Computed values

| Crystal | Space group | Case | Functional | Remark | Result |
|---|---|---|---|---|---|
| cubic gallium monophosphide | F-43m | substitutional Al on the Ga sublattice at an anti-phase boundary on (110), after a lateral shift from the ideal structure, charge state 0 | PBEsol on rescaled r2SCAN geometries (VASP) | not checked against measurements | segregation energy (on the site nearest the fault plane, negative if bound) 0.297 eV; segregation energy (on the lowest site near the fault, negative if bound) 0.003 eV |
| cubic copper | Fm-3m | titanium at a substitutional copper site at the extrinsic stacking fault on the (111) plane | RPBE on r2SCAN geometries | not checked against measurements | segregation energy (on the site nearest the fault plane, negative if bound) -0.024 eV |
| cubic ruthenium monoaluminide | Pm-3m | vanadium on an aluminum site at an antiphase domain boundary lying on (110), shift vector 1/2[1-11], laterally offset from the ideal fault structure | r2SCAN | not checked against measurements | segregation energy (on the site nearest the fault plane, negative if bound) 0.076 eV; segregation energy (on the lowest site near the fault, negative if bound) 0.017 eV |
| cubic elemental silicon | Fd-3m | Ga_Si at the ISF on the (111) plane, in the q = -1 charge state | HSE06 on r2SCAN geometries (VASP) | not checked against measurements; may be wrong, to judge by measurements | segregation energy (on the site nearest the fault plane, negative if bound) -0.039 eV |
| Mo in place of one Si atom in the top plane of the Co/Si-terminated CoSi(100) surface | - | - | BEEF-vdW on rescaled rev-vdW-DF2 geometries | the same calculation in rev-vdW-DF2 missed its lab check on pure metals | segregation energy (from the like site 4.4 Å deep, negative if this site is favored) -0.14 eV |
| N_Ir in IrSi(011) (Si-terminated, site depth 0.6 Å) | - | b < a < c setting, N relaxes off-site | rev-vdW-DF2 | this method missed its lab check on pure metals; reference state: a whole plane shifted sideways, so it may depend on the slab's size | segregation energy (from the like site 3.5 Å deep, negative if this site is favored) -0.25 eV |
| hexagonal elemental ruthenium | P6_3/mmc | Zn replacing Ru at the I_1 fault, (0001) plane, | RPBE on r2SCAN geometries | not checked against measurements; the reference site may not be converged | segregation energy (on the site nearest the fault plane, negative if bound) -0.297 eV |
| cubic wolfram | Im-3m | La_W at the unstable stacking fault along the 1/2[1-11] slip path on (110) | r2SCAN | not checked against measurements | segregation energy (on the site nearest the fault plane, negative if bound) -1.697 eV; change in the fault energy per 1% of sites (estimated for a dilute random solution) -83.9 mJ/m² |
| cubic columbium | Im-3m | Si_Nb at the (112) CTB, after in-plane rigid-body translation from the ideal configuration | r2SCAN | not checked against measurements; the reference site may not be converged | segregation energy (on the site nearest the fault plane, negative if bound) -0.152 eV |
| GaN | P63mc | Si on Ga's site at the I2 stacking fault on (0001), charge +1 | HSE06 on r2SCAN geometries | not checked against measurements | segregation energy (on the site nearest the fault plane, negative if bound, from the side of the polar fault on which the guest's energy is lower) 0.094 eV; segregation energy (on the lowest site near the fault, negative if bound, from the side of the polar fault on which the guest's energy is lower) -0.005 eV |
| cubic carborundum | F-43m | aluminum at a substitutional silicon site at the extrinsic stacking fault on the (111) plane, in the q = -1 charge state | HSE06 on r2SCAN geometries | not checked against measurements | segregation energy (on the site nearest the fault plane, negative if bound, from the side of the polar fault on which the guest's energy is lower) 0.051 eV; segregation energy (on the lowest site near the fault, negative if bound, from the side of the polar fault on which the guest's energy is lower) -0.022 eV |
| Ti | P63/mmc | V on Ti's site at the top of the slip by 1/3[-12-10] on (10-10) | RPBE on r2SCAN geometries | not checked against measurements; this method finds another magnetic state | segregation energy (on the site nearest the fault plane, negative if bound) -0.102 eV |
| cubic gold | Fm-3m | Mo_Au at the unstable stacking fault along the 1/6[11-2] slip path on (111) | PBEsol on r2SCAN geometries | not checked against measurements; this method finds another magnetic state | segregation energy (on the site nearest the fault plane, negative if bound) 0.150 eV; segregation energy (on the lowest site near the fault, negative if bound) 0.011 eV |
| hexagonal indium mononitride | P6_3mc | substitutional Ca on the In site at the (10-10) IDB*, in the q = -1 charge state | r2SCAN | not checked against measurements | segregation energy (on the site nearest the fault plane, negative if bound) -0.096 eV |
| N in place of one Si atom 0.6 Å below the Si-terminated C54-TiSi2(111) surface | - | axes a < b < c, N relaxes off the site | r2SCAN+rVV10 on rescaled rev-vdW-DF2 geometries | the same calculation in rev-vdW-DF2 missed its lab check on pure metals; the clean surface is partly reconstructed; metastable, as a structure with a displaced host atom lies lower; reference state: metastable, as a structure with a displaced host atom lies lower | segregation energy (from the like site 4.4 Å deep, negative if this site is favored) -1.87 eV |
| InP | F-43m | Mg on In's site at the intrinsic stacking fault on (111), charge -1 | r2SCAN (VASP) | not checked against measurements; uncertain by about 0.005 eV from the potential step across the fault | segregation energy (on the site nearest the fault plane, negative if bound, from the side of the polar fault on which the guest's energy is lower) 0.012 eV; segregation energy (on the lowest site near the fault, negative if bound, from the side of the polar fault on which the guest's energy is lower) -0.002 eV |